Calculated properties

crystal  symmetry  theory  volume [Å³/atom]
Rb2KUTe4  P2/m  r2SCAN+rVV10  40.4
Gd3CuAl3Ge2  P-62m  r2SCAN  20.0
Rb3BiNp2O9  P-3m1  r2SCAN  16.3
K2NaV3F12  R-3  r2SCAN+U  15.3